DFT-LDA run on wurtzite GaN with B on 16.7% of the cation sites, stress-free, one quasi-random Ga40B8N48 cell, uniform polarization reversal through the layered hexagonal structure (remark: the same calculation in r2SCAN+rVV10 missed its lab check; real films switch at far lower fields) finished: intrinsic coercive field from the path's steepest slope (forward) = 39.1 MV/cm, intrinsic coercive field from the path's steepest slope (backward) = 38.1 MV/cm
DFT (r2SCAN) run on wurtzite GaN with Be on 4.17% of the cation sites and O on 4.17% of the anion sites, stress-free, one quasi-random Ga46Be2N46O2 cell, uniform polarization reversal through the layered hexagonal structure (remark: the same calculation in r2SCAN+rVV10 missed its lab check; real films switch at far lower fields) finished: intrinsic coercive field from the path's steepest slope (forward) = 37.1 MV/cm, intrinsic coercive field from the path's steepest slope (backward) = 37.4 MV/cm
DFT-LDA run on polar orthorhombic (Pca21) ZrO2 with Mg on 3.12% of the cation sites and compensating vacancies on 1.56% of the O sites, (111) film at -2% biaxial strain, one quasi-random Zr31MgO63 cell, uniform polarization reversal with the polar and spacer layers swapping roles (remark: the same calculation in r2SCAN+rVV10 missed its lab check; real films switch at far lower fields) finished: intrinsic coercive field from the path's steepest slope (forward) = 10.2 MV/cm, intrinsic coercive field from the path's steepest slope (backward) = 8.2 MV/cm
DFT-LDA run on polar Pca2₁ phase of ZrO2 with 6.25 cat.% Sc and compensating vacancies on 1.56% of O sites, (111) film, -1% biaxial strain, Zr30Sc2O63 SQS cell, homogeneous polarization switching with polar and spacer layers interchanged (remark: the same calculation in r2SCAN+rVV10 missed its lab check; real films switch at far lower fields) finished: intrinsic coercive field from the path's steepest slope (forward) = 10.5 MV/cm, intrinsic coercive field from the path's steepest slope (backward) = 8.3 MV/cm
r2SCAN+rVV10 run on polar Pca2₁ phase of HfO2 with 3.12 cat.% Sr and compensating vacancies on 1.56% of O sites, (111) film, -3% biaxial strain, Hf31SrO63 SQS cell, homogeneous polarization switching with polar and spacer layers interchanged (remark: this method missed its lab check; real films switch at far lower fields) finished: intrinsic coercive field from the path's steepest slope (forward) = 11.1 MV/cm, intrinsic coercive field from the path's steepest slope (backward) = 13.2 MV/cm
DFT (r2SCAN) run on wurtzite polymorph of GaN, (0001)-oriented film at +3% epitaxial strain, biaxial, uniform switching through the hexagonal layered (h-BN-type) phase (remark: the same calculation in r2SCAN+rVV10 missed its lab check; real films switch at far lower fields) finished: intrinsic coercive field from the path's steepest slope (forward) = 35.3 MV/cm, intrinsic coercive field from the path's steepest slope (backward) = 35.4 MV/cm
r2SCAN+rVV10 run on polar Pca2₁ phase of Hf0.5Zr0.5O2 with 6.25 cat.% La and compensating vacancies on 1.56% of O sites, (111) film, -3% biaxial strain, Hf15Zr15La2O63 SQS cell, homogeneous polarization switching with polar and spacer layers interchanged (remark: this method missed its lab check; real films switch at far lower fields) finished: intrinsic coercive field from the path's steepest slope (forward) = 6.4 MV/cm, intrinsic coercive field from the path's steepest slope (backward) = 3.1 MV/cm
DFT (r2SCAN) run on wurtzite Al0.75Sc0.25N doped with 16.7% Gd on the cation sites, σ = 0, Al28Sc12Gd8N48 SQS (one configuration), homogeneous P reversal, wurtzite → h-BN-like → inverted wurtzite (remark: the same calculation in r2SCAN+rVV10 missed its lab check; real films switch at far lower fields) finished: intrinsic coercive field from the path's steepest slope (forward) = 17.2 MV/cm, intrinsic coercive field from the path's steepest slope (backward) = 19.0 MV/cm
DFT (PBEsol) run on wurtzite Al0.75Sc0.25N with Y on 16.7% of the cation sites, (0001) film at -2% biaxial strain, one quasi-random Al28Sc12Y8N48 cell, uniform polarization reversal through the layered hexagonal structure (remark: the same calculation in r2SCAN+rVV10 missed its lab check; real films switch at far lower fields) finished: intrinsic coercive field from the path's steepest slope (forward) = 32.0 MV/cm, intrinsic coercive field from the path's steepest slope (backward) = 31.5 MV/cm
DFT (r2SCAN) run on Na/Ga co-substituted wurtzite ZnO with cation-site fractions of 25% Na and 25% Ga, σ = 0, Zn24Na12Ga12O48 SQS (one configuration), homogeneous P reversal, wurtzite → h-BN-like → inverted wurtzite (remark: the same calculation in r2SCAN+rVV10 missed its lab check; real films switch at far lower fields) finished: intrinsic coercive field from the path's steepest slope (forward) = 13.9 MV/cm, intrinsic coercive field from the path's steepest slope (backward) = 14.0 MV/cm
DFT (r2SCAN) run on polar orthorhombic ZrO2 with Ce substituting for 6.25% of the cations, (111)-oriented film at 0% epitaxial strain, biaxial, one Zr30Ce2O64 special quasirandom structure, uniform switching through the Pbcm phase, oxygen ions passing through the cation planes (remark: the same calculation in r2SCAN+rVV10 missed its lab check; real films switch at far lower fields) finished: intrinsic coercive field from the path's steepest slope (forward) = 14.3 MV/cm, intrinsic coercive field from the path's steepest slope (backward) = 14.3 MV/cm
DFT (r2SCAN) run on polar Pca2₁ phase of Hf0.5Zr0.5O2 with 6.25 cat.% Sr and compensating vacancies on 3.12% of O sites, fully relaxed at zero stress, one Hf15Zr15Sr2O62 special quasirandom structure, uniform switching path that exchanges the polar and spacer layers (remark: the same calculation in r2SCAN+rVV10 missed its lab check; real films switch at far lower fields) finished: intrinsic coercive field from the path's steepest slope (forward) = 5.8 MV/cm, intrinsic coercive field from the path's steepest slope (backward) = 1.8 MV/cm
DFT (r2SCAN) run on wurtzite-structure GaN with 18.8% cation-site occupancy by hafnium and 6.25% charge-compensating metal-site vacancies, σ = 0, Ga36Hf9N48 SQS (one configuration), homogeneous P reversal, wurtzite → h-BN-like → inverted wurtzite (remark: the same calculation in r2SCAN+rVV10 missed its lab check; real films switch at far lower fields) finished: intrinsic coercive field from the path's steepest slope (forward) = 26.3 MV/cm, intrinsic coercive field from the path's steepest slope (backward) = 28.8 MV/cm
DFT (r2SCAN) run on polar orthorhombic (Pca21) Hf0.5Zr0.5O2 with Ga on 3.12% of the cation sites and F on 1.56% of the anion sites, stress-free, one quasi-random Zr16Hf15GaO63F cell, uniform polarization reversal through the tetragonal structure (remark: the same calculation in r2SCAN+rVV10 missed its lab check; real films switch at far lower fields) finished: intrinsic coercive field from the path's steepest slope (forward) = 14.4 MV/cm, intrinsic coercive field from the path's steepest slope (backward) = 12.9 MV/cm
DFT (PBEsol) run on wurtzite ZnO with 50% Mg on the cation sublattice, the Mg atoms filling neighboring basal planes in turn, mechanically free, Zn24Mg24O48 cell, homogeneous polarity inversion along the layered hexagonal pathway (remark: the same calculation in r2SCAN+rVV10 missed its lab check; real films switch at far lower fields) finished: intrinsic coercive field from the path's steepest slope (forward) = 10.0 MV/cm, intrinsic coercive field from the path's steepest slope (backward) = 10.0 MV/cm
DFT (PBEsol) run on polar orthorhombic (Pca21) Hf0.5Zr0.5O2 with Sc on 6.25% of the cation sites and Ta on 6.25% of the cation sites, stress-free, one quasi-random Hf14Zr14Sc2Ta2O64 cell, uniform polarization reversal with oxygen crossing the cation planes, through Pbcm (remark: the same calculation in r2SCAN+rVV10 missed its lab check; real films switch at far lower fields) finished: intrinsic coercive field from the path's steepest slope (forward) = 16.3 MV/cm, intrinsic coercive field from the path's steepest slope (backward) = 16.2 MV/cm
r2SCAN+rVV10 run on polar orthorhombic (Pca21) HfO2 with La on 12.5% of the cation sites and F on 6.25% of the anion sites, stress-free, one quasi-random Hf28La4O60F4 cell, uniform polarization reversal through the tetragonal structure (remark: this method missed its lab check; the tetragonal structure is distorted; real films switch at far lower fields) finished: intrinsic coercive field from the path's steepest slope (forward) = 16.0 MV/cm, intrinsic coercive field from the path's steepest slope (backward) = 10.3 MV/cm
DFT (PBEsol) run on wurtzite AlN doped with 33.3% Sc on the cation sites, -2% biaxially strained (0001) film, disorder represented by a single Al32Sc16N48 SQS, concerted polarization flip through the flat-layered hexagonal structure (remark: the same calculation in r2SCAN+rVV10 missed its lab check; real films switch at far lower fields) finished: intrinsic coercive field from the path's steepest slope (forward) = 28.1 MV/cm, intrinsic coercive field from the path's steepest slope (backward) = 28.2 MV/cm
DFT (PBEsol) run on polar orthorhombic ZrO2 with Sn substituting for 18.8% of the cations, no applied stress, one quasirandom Zr26Sn6O64 supercell, single-domain homogeneous reversal, Pbcm-mediated, O crossing from one side of the cation planes to the other (remark: the same calculation in r2SCAN+rVV10 missed its lab check; real films switch at far lower fields) finished: intrinsic coercive field from the path's steepest slope (forward) = 13.4 MV/cm, intrinsic coercive field from the path's steepest slope (backward) = 13.4 MV/cm
r2SCAN+rVV10 run on wurtzite AlN doped with 16.7% Sc on the cation sites, +2% biaxially strained (0001) film, disorder represented by a single Al40Sc8N48 SQS, concerted polarization flip through the flat-layered hexagonal structure (remark: this method missed its lab check; real films switch at far lower fields) finished: intrinsic coercive field from the path's steepest slope (forward) = 21.5 MV/cm, intrinsic coercive field from the path's steepest slope (backward) = 21.5 MV/cm
DFT (r2SCAN) run on wurtzite AlN with Sc on 37.5% of the cation sites, stress-free, one quasi-random Al30Sc18N48 cell, uniform polarization reversal through the layered hexagonal structure (remark: the same calculation in r2SCAN+rVV10 missed its lab check; probably an upper bound; real films switch at far lower fields) finished: intrinsic coercive field from the path's steepest slope (forward) = 11.0 MV/cm, intrinsic coercive field from the path's steepest slope (backward) = 11.1 MV/cm
DFT (PBEsol) run on Zn/Hf co-substituted wurtzite GaN with cation-site fractions of 12.5% Zn and 12.5% Hf, σ = 0, Ga36Zn6Hf6N48 SQS (one configuration), homogeneous P reversal, wurtzite → h-BN-like → inverted wurtzite (remark: the same calculation in r2SCAN+rVV10 missed its lab check; real films switch at far lower fields) finished: intrinsic coercive field from the path's steepest slope (forward) = 24.2 MV/cm, intrinsic coercive field from the path's steepest slope (backward) = 25.6 MV/cm
DFT (PBEsol) run on polar orthorhombic ZrO2 with Ti substituting for 6.25% of the cations, (111) film, -1% biaxial strain, Zr30Ti2O64 SQS cell, homogeneous polarization switching via the tetragonal phase (remark: the same calculation in r2SCAN+rVV10 missed its lab check; real films switch at far lower fields) finished: intrinsic coercive field from the path's steepest slope (forward) = 9.5 MV/cm, intrinsic coercive field from the path's steepest slope (backward) = 9.3 MV/cm
DFT-LDA run on polar Pca2₁ phase of Hf0.5Zr0.5O2 with 3.12 cat.% Mg and compensating vacancies on 1.56% of O sites, (111)-oriented film at 0% epitaxial strain, biaxial, one Zr16Hf15MgO63 special quasirandom structure, uniform switching through the Pbcm phase, oxygen ions passing through the cation planes (remark: the same calculation in r2SCAN+rVV10 missed its lab check; real films switch at far lower fields) finished: intrinsic coercive field from the path's steepest slope (forward) = 17.1 MV/cm, intrinsic coercive field from the path's steepest slope (backward) = 16.7 MV/cm
DFT (PBEsol) run on V-doped polar orthorhombic (Pca2_1) HfO2 with V on 12.5% of the cation sites and compensating vacancies on 3.12% of the cation sites, no applied stress, one quasirandom Hf27V4O64 supercell, single-domain homogeneous reversal, Pbcm-mediated, O crossing from one side of the cation planes to the other (remark: the same calculation in r2SCAN+rVV10 missed its lab check; real films switch at far lower fields) finished: intrinsic coercive field from the path's steepest slope (forward) = 18.8 MV/cm, intrinsic coercive field from the path's steepest slope (backward) = 25.9 MV/cm
r2SCAN+rVV10 run on polar Pca2₁ phase of Hf0.5Zr0.5O2 with 3.12 cat.% Ca and compensating vacancies on 1.56% of O sites, (001) film, 0% biaxial strain, Zr16Hf15CaO63 SQS cell, homogeneous polarization switching with polar and spacer layers interchanged (remark: this method missed its lab check; real films switch at far lower fields) finished: intrinsic coercive field from the path's steepest slope (forward) = 10.5 MV/cm, intrinsic coercive field from the path's steepest slope (backward) = 10.1 MV/cm
DFT-LDA run on polar Pca2₁ phase of HfO2 with 6.25 cat.% Gd and 6.25 cat.% Ta, no applied stress, one quasirandom Hf28Gd2Ta2O64 supercell, single-domain homogeneous reversal, Pbcm-mediated, O crossing from one side of the cation planes to the other (remark: the same calculation in r2SCAN+rVV10 missed its lab check; real films switch at far lower fields) finished: intrinsic coercive field from the path's steepest slope (forward) = 18.6 MV/cm, intrinsic coercive field from the path's steepest slope (backward) = 18.5 MV/cm
DFT (PBEsol) run on polar Pca2₁ phase of HfO2 with 3.12 cat.% Lu and 3.12 cat.% Nb, no applied stress, one quasirandom Hf30LuNbO64 supercell, single-domain homogeneous reversal, Pbcm-mediated, O crossing from one side of the cation planes to the other (remark: the same calculation in r2SCAN+rVV10 missed its lab check; real films switch at far lower fields) finished: intrinsic coercive field from the path's steepest slope (forward) = 19.5 MV/cm, intrinsic coercive field from the path's steepest slope (backward) = 19.9 MV/cm
DFT (PBEsol) run on Sr/Ti co-substituted wurtzite GaN with cation-site fractions of 8.33% Sr and 8.33% Ti, σ = 0, Ga40Sr4Ti4N48 SQS (one configuration), homogeneous P reversal, wurtzite → h-BN-like → inverted wurtzite (remark: the same calculation in r2SCAN+rVV10 missed its lab check; real films switch at far lower fields) finished: intrinsic coercive field from the path's steepest slope (forward) = 34.8 MV/cm, intrinsic coercive field from the path's steepest slope (backward) = 34.8 MV/cm
DFT-LDA run on Ta-doped polar orthorhombic (Pca2_1) HfO2 with Ta on 12.5% of the cation sites and compensating vacancies on 3.12% of the cation sites, fully relaxed at zero stress, one Hf27Ta4O64 special quasirandom structure, uniform switching path that exchanges the polar and spacer layers (remark: the same calculation in r2SCAN+rVV10 missed its lab check; real films switch at far lower fields) finished: intrinsic coercive field from the path's steepest slope (forward) = 15.7 MV/cm, intrinsic coercive field from the path's steepest slope (backward) = 18.6 MV/cm
DFT (PBEsol) run on polar orthorhombic Hf0.5Zr0.5O2 with Si substituting for 6.25% of the cations, (111)-oriented film at -1% epitaxial strain, biaxial, one Hf15Zr15Si2O64 special quasirandom structure, uniform switching through the Pbcm phase, oxygen ions passing through the cation planes (remark: the same calculation in r2SCAN+rVV10 missed its lab check; real films switch at far lower fields) finished: intrinsic coercive field from the path's steepest slope (forward) = 19.8 MV/cm, intrinsic coercive field from the path's steepest slope (backward) = 21.7 MV/cm
DFT (PBEsol) run on polar orthorhombic (Pca21) HfO2 with Ca on 3.12% of the cation sites, compensating vacancies on 1.56% of the O sites and uncompensated vacancies on 1.56% of the O sites, stress-free, one quasi-random Hf31CaO62 cell, uniform polarization reversal with the polar and spacer layers swapping roles (remark: the same calculation in r2SCAN+rVV10 missed its lab check; real films switch at far lower fields) finished: intrinsic coercive field from the path's steepest slope (forward) = 14.7 MV/cm, intrinsic coercive field from the path's steepest slope (backward) = 10.5 MV/cm